First-principles data

## Ag1 O6 V2(110) (P-1), 9.9 Å film
DFT-HSE06 results
electron affinity: 6.07 eV

## Ca2 Cu4 Ge3 Pd1 (P-4m2), neutral germanium interstitial (Ge_i), 30-atom cell
DFT-HSE06 results
density of states within about 0.4 eV of the Fermi level: 0.302 states/eV per atom

## Sc6Sb3AsSe2 (C2/m)
TASK results
theoretical band gap: 0.00 eV

## InMnF3 (Ama2), (100) surface, 6.1 Å film
r2SCAN+rVV10 results
remark: not the ground state
surface energy: 0.33 J/m²

## Cr1 Ni4 (I4/m)
MEAM (force field) results
elastic constant C44: 117.4 GPa
Poisson's ratio (Hill average): 0.314
longitudinal speed of sound in a polycrystal: 5.837 km/s
transverse speed of sound in a polycrystal: 3.041 km/s
elastic Debye temperature: 454.4 K

## As2 Cs4 Mg1 (R-3m)
PET-OMAD-S+D3(BJ) (machine-learned potential) results
bulk modulus: 14 GPa

## Fe4 Ge2 Y1(100) (P42/mnm), 3.6 Å film
DFT-r2SCAN results
net magnetic moment: 1.28 μB per atom

## Au1 Hf1 Ni4 (F-43m), cobalt atom occupying a nickel lattice site (Co_Ni), 1 in 16
MACE-MPA-0 (machine-learned potential) results
substitution energy: 0.38 eV

## Fe3CoPtNi3 (Fmmm), neutral Fe vacancy (next to 2 Co, 2 Fe, 6 Ni and 2 Pt), 32-atom cell, from the pure elements
DFT-r2SCAN results
formation energy: 1.69 eV

## LuScS2Br2, Te substituting for Br (next to 2 Lu) in a sheet, 1 in 12
DFT-PBEsol results
net spin moment of the cell: 1 μB
largest spin moment on one atom: 0.577 μB

## enargite Cu3AsS4, tellurium atom occupying a sulfur lattice site (Te_S) (site 2 of 3), 1 in 16
DFT-PBEsol results
density of states within about 0.4 eV of the Fermi level: 0.276 states/eV per atom

## Sb2 Te5, neutral antisite antimony on the tellurium sublattice (Sb_Te) (4-fold site) in a sheet, 35-atom cell
DFT-HSE06 results
theoretical widest gap near the Fermi level: 0.894 eV
largest spin moment on one atom: 0.112 μB